Computed values

Crystal  Symmetry  Functional  Result  experiment
Sr2FeMoO6  I4/m  r²SCAN  theoretical density 5.73 g cm⁻³; energy above the convex hull of competing phases -8 meV atom⁻¹; cohesive energy 5.69 eV per atom; DOS at the Fermi level 0.17 per eV per atom  density = 5714 kg/m³ (tetragonal double perovskite)
NaErSe2  R-3m  r2SCAN+rVV10  theoretical density 5.89 g cm⁻³; energy above the convex hull of competing phases -156 meV atom⁻¹  -